## BaLaFe₂O₅ in P4/mmm, no. 123
SevenNet-0 (machine-learned potential) results
elastic tensor component C44: 31.09 GPa
isotropic Poisson ratio (VRH): 0.340
longitudinal wave velocity of the polycrystalline aggregate: 5.177 km/s
transverse sound velocity vt of the polycrystalline aggregate: 2.546 km/s
Debye temperature ΘD from the average sound velocity: 351.5 K

## Cr₂FeGaN in P4/mmm, no. 123
PET-OMat-S (machine-learned potential) results
elastic tensor component C44: 93.12 GPa
isotropic Poisson ratio (VRH): 0.236
longitudinal wave velocity of the polycrystalline aggregate: 6.255 km/s
transverse sound velocity vt of the polycrystalline aggregate: 3.675 km/s
Debye temperature ΘD from the average sound velocity: 544.7 K

## MgAg₂Sn in P4/mmm, no. 123
PET-OMAD-S (machine-learned potential) results
elastic tensor component C44: 22.29 GPa
isotropic Poisson ratio (VRH): 0.354
longitudinal wave velocity of the polycrystalline aggregate: 3.603 km/s
transverse sound velocity vt of the polycrystalline aggregate: 1.714 km/s
Debye temperature ΘD from the average sound velocity: 215.5 K

## TiMnPd₆ in P4/mmm, no. 123
PET-OMat-S (machine-learned potential) results
elastic tensor component C44: 94.91 GPa
isotropic Poisson ratio (VRH): 0.310
longitudinal wave velocity of the polycrystalline aggregate: 4.904 km/s
transverse sound velocity vt of the polycrystalline aggregate: 2.572 km/s
Debye temperature ΘD from the average sound velocity: 346.6 K

## ZnHg₅S₂Te₄ in P3m1, no. 156
Stillinger-Weber (force field) results
elastic tensor component C44: 15.41 GPa
isotropic Poisson ratio (VRH): 0.350
longitudinal wave velocity of the polycrystalline aggregate: 3.056 km/s
transverse sound velocity vt of the polycrystalline aggregate: 1.468 km/s
Debye temperature ΘD from the average sound velocity: 158.7 K

## BaCaMnZn2As2O2 in I4mm
SevenNet-0 (machine-learned potential) results
elastic tensor component C44: 16.62 GPa
isotropic Poisson ratio (VRH): 0.326
longitudinal wave velocity of the polycrystalline aggregate: 4.079 km/s
transverse sound velocity vt of the polycrystalline aggregate: 2.071 km/s
Debye temperature ΘD from the average sound velocity: 259.4 K

## AuNbN₂ in R-3m, no. 166
PET-OMAD-S (machine-learned potential) results
elastic tensor component C44: 21.54 GPa
isotropic Poisson ratio (VRH): 0.375

## In₂Tl₂Al₃Bi₇ in R3m, no. 160
SevenNet-0 (machine-learned potential) results
elastic tensor component C44: 7.01 GPa
isotropic Poisson ratio (VRH): 0.381
longitudinal wave velocity of the polycrystalline aggregate: 2.471 km/s
transverse sound velocity vt of the polycrystalline aggregate: 1.085 km/s
Debye temperature ΘD from the average sound velocity: 108.5 K

## ordered AlAs₀.₈Sb₀.₂ in I-4, no. 82
PET-OMAD-S (machine-learned potential) results
elastic tensor component C44: 46.26 GPa
isotropic Poisson ratio (VRH): 0.264
Vickers hardness (empirical model): 5.319 GPa
longitudinal wave velocity of the polycrystalline aggregate: 5.346 km/s
transverse sound velocity vt of the polycrystalline aggregate: 3.026 km/s
Debye temperature ΘD from the average sound velocity: 347.3 K

## ScTiPd6 in P4/mmm
PET-OMat-S (machine-learned potential) results
elastic tensor component C44: 95.99 GPa
isotropic Poisson ratio (VRH): 0.300
longitudinal wave velocity of the polycrystalline aggregate: 5.096 km/s
transverse sound velocity vt of the polycrystalline aggregate: 2.721 km/s
Debye temperature ΘD from the average sound velocity: 362.4 K

## Fe8Ag in I4/mmm
PET-OMat-S (machine-learned potential) results
elastic tensor component C44: 85.30 GPa
isotropic Poisson ratio (VRH): 0.332
longitudinal wave velocity of the polycrystalline aggregate: 5.033 km/s
transverse sound velocity vt of the polycrystalline aggregate: 2.526 km/s
Debye temperature ΘD from the average sound velocity: 364.8 K

## Sc₂SbSe in R-3m, no. 166
MACE-MPA-0 (machine-learned potential) results
elastic tensor component C44: 60.16 GPa
isotropic Poisson ratio (VRH): 0.235
longitudinal wave velocity of the polycrystalline aggregate: 4.777 km/s
transverse sound velocity vt of the polycrystalline aggregate: 2.810 km/s
Debye temperature ΘD from the average sound velocity: 326.2 K

## InAl₂ in I4/mmm, no. 139
MACE-MPA-0 (machine-learned potential) results
elastic tensor component C44: 8.59 GPa
isotropic Poisson ratio (VRH): 0.408
longitudinal wave velocity of the polycrystalline aggregate: 3.599 km/s
transverse sound velocity vt of the polycrystalline aggregate: 1.418 km/s
Debye temperature ΘD from the average sound velocity: 176.6 K

## BaMg₂Au₂ in I4/mmm, no. 139
PET-OMAD-S (machine-learned potential) results
elastic tensor component C44: 21.33 GPa
isotropic Poisson ratio (VRH): 0.338
longitudinal wave velocity of the polycrystalline aggregate: 3.034 km/s
transverse sound velocity vt of the polycrystalline aggregate: 1.502 km/s
Debye temperature ΘD from the average sound velocity: 172.9 K

## CsLaGe₂O₆ in P4/mmm, no. 123
SevenNet-0 (machine-learned potential) results
elastic tensor component C44: 107.5 GPa
isotropic Poisson ratio (VRH): 0.243
longitudinal wave velocity of the polycrystalline aggregate: 6.140 km/s
transverse sound velocity vt of the polycrystalline aggregate: 3.577 km/s
Debye temperature ΘD from the average sound velocity: 512.2 K

## K₂BiRuO₆ in Fm-3m, no. 225, same cell size and shape as K₂NbRuO₆
DFT (PBEsol) results
elastic tensor component C44: 67.96 GPa
largest atomic spin magnetic moment: 1.573 μ_B
isotropic Poisson ratio (VRH): 0.278
longitudinal wave velocity of the polycrystalline aggregate: 7.161 km/s
transverse sound velocity vt of the polycrystalline aggregate: 3.973 km/s
Debye temperature ΘD from the average sound velocity: 575.3 K

## Al₇AsSb₆ in I-4m2, no. 119
PET-OMAD-S (machine-learned potential) results
elastic tensor component C44: 38.46 GPa
isotropic Poisson ratio (VRH): 0.263
Vickers hardness (empirical model): 4.504 GPa
longitudinal wave velocity of the polycrystalline aggregate: 4.703 km/s
transverse sound velocity vt of the polycrystalline aggregate: 2.669 km/s
Debye temperature ΘD from the average sound velocity: 290.4 K

## CdHgZnSe₃ in P3m1, no. 156
DFT (PBEsol) results
elastic tensor component C44: 15.49 GPa
isotropic Poisson ratio (VRH): 0.356
longitudinal wave velocity of the polycrystalline aggregate: 3.472 km/s
transverse sound velocity vt of the polycrystalline aggregate: 1.639 km/s
Debye temperature ΘD from the average sound velocity: 184.3 K

## ordered Mg₀.₅Cd₀.₅CO₃ in R-3, no. 148, same cell size and shape as MgFeC₂O₆
MACE-MPA-0 (machine-learned potential) results
elastic tensor component C44: 49.66 GPa
isotropic Poisson ratio (VRH): 0.336
longitudinal wave velocity of the polycrystalline aggregate: 7.123 km/s
transverse sound velocity vt of the polycrystalline aggregate: 3.537 km/s
Debye temperature ΘD from the average sound velocity: 550.6 K

## Hf₂RhPd₃ in P4mm, no. 99
PET-MAD-S 1.6 (machine-learned potential) results
elastic tensor component C44: 63.50 GPa
isotropic Poisson ratio (VRH): 0.390

## Ti₄W₅ in P-3m1, no. 164
PET-OMAD-S (machine-learned potential) results
elastic tensor component C44: 28.02 GPa
isotropic Poisson ratio (VRH): 0.412
longitudinal wave velocity of the polycrystalline aggregate: 4.203 km/s
transverse sound velocity vt of the polycrystalline aggregate: 1.624 km/s
Debye temperature ΘD from the average sound velocity: 219.5 K

## CaZnBiSb in I4/mmm, no. 139, same cell size and shape as SrZnBiSb
r2SCAN meta-GGA results
elastic tensor component C44: 8.16 GPa
isotropic Poisson ratio (VRH): 0.289
longitudinal wave velocity of the polycrystalline aggregate: 2.828 km/s
transverse sound velocity vt of the polycrystalline aggregate: 1.540 km/s
Debye temperature ΘD from the average sound velocity: 166.4 K

## ZrNb₂Si₂C₅ in P3m1, no. 156, P3m1 atomic arrangement with 30% mixed pairs
PET-OMat-S (machine-learned potential) results
elastic tensor component C44: 22.26 GPa
highest zone-center phonon frequency of the computed cell: 837.2 cm⁻¹
relative energy vs. the P3m1 ordering with 20% heteroatomic pairs: 18.10 meV atom⁻¹
isotropic Poisson ratio (VRH): 0.365
longitudinal wave velocity of the polycrystalline aggregate: 6.971 km/s
transverse sound velocity vt of the polycrystalline aggregate: 3.211 km/s

## Nd₂MnRePb₂ in P-4m2, no. 115
PET-OMat-S (machine-learned potential) results
elastic tensor component C44: 6.31 GPa
isotropic Poisson ratio (VRH): 0.363

## MnFeCo₄Ga₂ in P4/mmm, no. 123
DFT (PBEsol) results
elastic tensor component C44: 154.9 GPa
isotropic Poisson ratio (VRH): 0.310
longitudinal wave velocity of the polycrystalline aggregate: 6.190 km/s
transverse sound velocity vt of the polycrystalline aggregate: 3.248 km/s
Debye temperature ΘD from the average sound velocity: 483.7 K

## Sc2CoIn8 in P4/mmm
MACE-MPA-0 (machine-learned potential) results
elastic tensor component C44: 26.83 GPa
isotropic Poisson ratio (VRH): 0.310
longitudinal wave velocity of the polycrystalline aggregate: 3.769 km/s
transverse sound velocity vt of the polycrystalline aggregate: 1.978 km/s
Debye temperature ΘD from the average sound velocity: 234.1 K

## ordered LaNiSn₀.₅Si₀.₅C in P4mm, no. 99
PET-OMat-S (machine-learned potential) results
elastic tensor component C44: 42.44 GPa
isotropic Poisson ratio (VRH): 0.311
longitudinal wave velocity of the polycrystalline aggregate: 4.957 km/s
transverse sound velocity vt of the polycrystalline aggregate: 2.595 km/s
Debye temperature ΘD from the average sound velocity: 331.4 K

## ordered Hg₀.₂₅Zn₀.₇₅Se in P-4m2, no. 115
PET-OMat-S (machine-learned potential) results
elastic tensor component C44: 32.41 GPa
isotropic Poisson ratio (VRH): 0.305
longitudinal wave velocity of the polycrystalline aggregate: 3.766 km/s
transverse sound velocity vt of the polycrystalline aggregate: 1.994 km/s
Debye temperature ΘD from the average sound velocity: 226.1 K

## BaMgTe₂ in P4/mmm, no. 123
DFT-LDA results
elastic tensor component C44: 10.93 GPa
isotropic Poisson ratio (VRH): 0.287
longitudinal wave velocity of the polycrystalline aggregate: 3.595 km/s
transverse sound velocity vt of the polycrystalline aggregate: 1.963 km/s
Debye temperature ΘD from the average sound velocity: 200.2 K

## AgZn5 in P-62m
r2SCAN meta-GGA results
elastic tensor component C44: 60.88 GPa
isotropic Poisson ratio (VRH): 0.267
longitudinal wave velocity of the polycrystalline aggregate: 4.589 km/s
transverse sound velocity vt of the polycrystalline aggregate: 2.589 km/s
Debye temperature ΘD from the average sound velocity: 351.6 K

## ordered Mg₀.₅Hg₀.₅Se₀.₂₅Te₀.₇₅ in P3m1, no. 156
MACE-MPA-0 (machine-learned potential) results
elastic tensor component C44: 10.91 GPa
isotropic Poisson ratio (VRH): 0.333
longitudinal wave velocity of the polycrystalline aggregate: 3.044 km/s
transverse sound velocity vt of the polycrystalline aggregate: 1.523 km/s
Debye temperature ΘD from the average sound velocity: 156.4 K

## Sr₂In in P-62m, no. 189
PET-OMAD-S (machine-learned potential) results
elastic tensor component C44: 15.65 GPa
isotropic Poisson ratio (VRH): 0.277
longitudinal wave velocity of the polycrystalline aggregate: 2.964 km/s
transverse sound velocity vt of the polycrystalline aggregate: 1.645 km/s
Debye temperature ΘD from the average sound velocity: 161.3 K